Simulation summary

Crystal  System  Method  Remark  Result
dissociation of adsorbed RuH(PF3)4 into adsorbed Ru(PF3)4 and H on Ru(0001)  -  RPBE//rev-vdW-DF2  a bond is so stretched that an adsorbate may be little more than its pieces; the barrier may be too low, as DFT didn't follow the whole path  activation barrier relative to the adsorbed reactant 0.43 eV
Al(CH3CH(CH2)CH3)3I* → Al(CH3CH(CH2)CH3)2I* + CH3CH(CH2)CH3* on the Al-terminated Al3Ta(110) surface  -  r2SCAN+rVV10//rev-vdW-DF2  the same calculation in rev-vdW-DF2 missed its lab check; only an estimate, as no saddle converged  activation barrier relative to the adsorbed reactant 0.59 eV
the reaction SiH2OH* → SiHOH* + H* on Mo(321)  -  rev-vdW-DF2  this method missed its lab check  activation barrier relative to the adsorbed reactant 0.07 eV
reaction Hf(cyclo[CCHCHCHCH])* → Hf* + cyclo[CCHCHCHCH]* on Hf/N-terminated HfN(100)  -  optB88-vdW//rev-vdW-DF2  the same calculation in rev-vdW-DF2 missed its lab check; the program warned about an electronic state; DFT didn't follow the whole path  activation barrier relative to the adsorbed reactant 1.86 eV
SiI3OC(CH3)(CHC(CH3)(O))(a) fragmentation to acac(a) + SiI3(a) on (011)-oriented PtSi with a terminating layer of Si (axes chosen so that b < a < c)  acac: acetylacetonate  rev-vdW-DF2  this method missed its lab check; a lower, chelated state may have been missed; only an estimate, as no saddle converged  activation barrier relative to the adsorbed reactant 1.13 eV
the reaction Ir(EtCp)(cod)* → Ir(cod)* + (EtCp)* on Ir(111) precovered with 5.6 NH per nm²  1.61 nm² cell, cod: 1,5-cyclooctadiene  RPBE//rev-vdW-DF2  the layer has a lower arrangement that the search missed; the layer rearranges into a higher form than its reference, and a lower one may exist; the search may have missed a lower arrangement of the layer; the path may rise further; only an estimate, as no saddle converged; the reactant is unbound in this method, so this means little  activation barrier relative to the adsorbed reactant 2.84 eV
the reaction Si3H8* → SiH3SiH2* + SiH3* on Sc/Si-terminated ScSi(010) (axes c < a < b)  -  r2SCAN+rVV10//rev-vdW-DF2  the same calculation in rev-vdW-DF2 missed its lab check; it probably has a faster way to split  activation barrier relative to the adsorbed reactant 0.16 eV; TS energy vs. gas-phase reactant -2.20 eV
reaction (Cp)* → cyclo[CCHCHCHCH]* + H* on Si-terminated TiSi(210) (axes b < c < a)  -  r2SCAN+rVV10//rev-vdW-DF2  the same calculation in rev-vdW-DF2 missed its lab check  activation barrier relative to the adsorbed reactant 1.51 eV